## HfNbTi₂O₈ (space group Cm, no. 8), under biaxial strain of +1.6% in the (100) plane
SevenNet-l3i5 (machine-learned potential) results
strain-induced change in total energy: 4.728 meV/atom
avg. in-plane stress (+ = tension): 3.549 GPa

## Co₃Au (space group Pm3̄m, no. 221), ε = +4.5% along [111], all other strain components zero
PET-OMat-S (machine-learned potential) results
strain-induced change in total energy: 23.78 meV/atom
applied uniaxial stress (σ > 0 for tension): 12.59 GPa

## Pb3STe2 (space group I4/mmm), -1.2% uniaxial strain along [001]
PET-MAD-S 1.6 (machine-learned potential) results
strain-induced change in total energy: 1.676 meV/atom
applied uniaxial stress (σ > 0 for tension): -1.391 GPa

## GaIn₅N₆ (space group P3m1, no. 156), -1.2% uniaxial strain parallel to [0001]
GFN1-xTB (tight binding) results
strain-induced change in total energy: 0.852 meV/atom
applied uniaxial stress (σ > 0 for tension): -1.342 GPa

## BaCaTi₂O₆ (space group P4mm, no. 99), under biaxial strain of +1% in the (001) plane
rigid-ion Morse (force field) results
remark: doubtful: it relaxed to a cell whose proportions differ from the given one's by over 8%
strain-induced change in total energy: 1.850 meV/atom
avg. in-plane stress (+ = tension): 2.418 GPa

## W₃S₄Se₂, freestanding sheet, uniaxial strain ε_xx = +1.5%, x ∥ shortest lattice vector
GFN1-xTB (tight binding) results
strain-induced change in total energy: 2.245 meV/atom
in-plane uniaxial stress (+ tensile, − compressive): 1.555 N/m

## NaLi₂F₃ (space group I4/mmm, no. 139), ε = +2% along [001], all other strain components zero
SevenNet-l3i5 (machine-learned potential) results
strain-induced change in total energy: 1.168 meV/atom
applied uniaxial stress (σ > 0 for tension): 1.738 GPa

## Na₂Zn₂SiSe (space group P4mm, no. 99), under biaxial strain of +3% in the (001) plane
PET-OMAD-S (machine-learned potential) results
strain-induced change in total energy: 7.902 meV/atom
avg. in-plane stress (+ = tension): 2.013 GPa

## wurtzite InSb (space group P63mc), +2.25% shear strain between [1-100] and [11-20]
PBE+D3(BJ) results
strain-induced change in total energy: 0.961 meV/atom
shear stress: 0.406 GPa

## SrBi₂O₆ (space group P3̄1m, no. 162), -3% uniaxial strain parallel to [0001]
GGA-PBEsol results
strain-induced change in total energy: 3.202 meV/atom
applied uniaxial stress (σ > 0 for tension): -1.882 GPa

## Zr₃Ti₃C₂N₄ (space group Cm, no. 8), +2% uniaxial strain parallel to [010]
PET-MAD-S 1.6 (machine-learned potential) results
strain-induced change in total energy: 4.802 meV/atom
applied uniaxial stress (σ > 0 for tension): 7.013 GPa

## In₂TeS (space group Fmmm, no. 69), under biaxial strain of -0.8% in the (001) plane
r²SCAN results
strain-induced change in total energy: 0.742 meV/atom
avg. in-plane stress (+ = tension): -0.470 GPa

## ZrO2 (space group P42/nmc), -1.5% uniaxial strain along [001]
GGA-PBEsol results
strain-induced change in total energy: 2.637 meV/atom
applied uniaxial stress (σ > 0 for tension): -4.851 GPa

## Sn3Si3C4Ge2 (space group Cm), +2% biaxial strain in the (001) plane
PET-OMAD-S (machine-learned potential) results
strain-induced change in total energy: 8.825 meV/atom
avg. in-plane stress (+ = tension): 4.187 GPa

## PbGeCSi (space group P3m1, no. 156), under biaxial strain of -2.4% in the (0001) plane
GGA-PBEsol results
strain-induced change in total energy: 15.40 meV/atom
avg. in-plane stress (+ = tension): -5.344 GPa

## BiSbTe₂ (space group P3m1, no. 156), under biaxial strain of -3.6% in the (0001) plane
MACE-MPA-0+D3(BJ) (machine-learned potential) results
strain-induced change in total energy: 14.09 meV/atom
avg. in-plane stress (+ = tension): -1.954 GPa

## Bi₂Se₂Te, freestanding sheet, -1.6% in-plane biaxial strain
RPBE+D3 results
strain-induced change in total energy: 4.463 meV/atom
mean in-plane stress (σ_xx + σ_yy)/2 (negative in compression): -1.339 N/m

## Ga2AlP3 (space group I-4m2), +1% biaxial strain in the (110) plane
GFN1-xTB (tight binding) results
strain-induced change in total energy: 1.407 meV/atom
avg. in-plane stress (+ = tension): 1.013 GPa

## Cu₁₂Sn₃Sb (space group Pmm2, no. 25), under biaxial strain of +1.5% in the (001) plane
r²SCAN results
remark: doubtful
strain-induced change in total energy: 1.747 meV/atom

## CoSb2 (space group Pnnm), -1% biaxial strain in the (010) plane
MACE-MPA-0 (machine-learned potential) results
strain-induced change in total energy: 2.369 meV/atom
avg. in-plane stress (+ = tension): -1.850 GPa

## alpha-NaAlO₂ (space group R3̄m, no. 166), +0.5% uniaxial strain parallel to [11̄00]
PBE+D3 results
strain-induced change in total energy: 0.221 meV/atom
applied uniaxial stress (σ > 0 for tension): 1.496 GPa

## CuPt-ordered InGaSb₂ (space group R3m, no. 160), under biaxial strain of +1% in the (112̄0) plane
PET-OMat-S (machine-learned potential) results
strain-induced change in total energy: 1.662 meV/atom
avg. in-plane stress (+ = tension): 0.769 GPa

## zinc-blende HgTe, +0.8% uniaxial strain parallel to [001]
Stillinger-Weber (force field) results
strain-induced change in total energy: 0.201 meV/atom
applied uniaxial stress (σ > 0 for tension): 0.240 GPa

## HfNCl (space group R3̄m, no. 166), (0001)-plane biaxial strain: +2.4%, cell clamped out of plane
PET-OMAD-S+D3(BJ) (machine-learned potential) results
strain-induced change in total energy: 16.14 meV/atom
avg. in-plane stress (+ = tension): 6.271 GPa